First-principles data

LDA run on beta-MgCl2 (P-3m1), sheet, 1 layer finished: electron effective mass = 0.38 m₀
GLLB-SC run on tetragonal GeO (P4/nmm) finished: electron effective mass = 0.32 m₀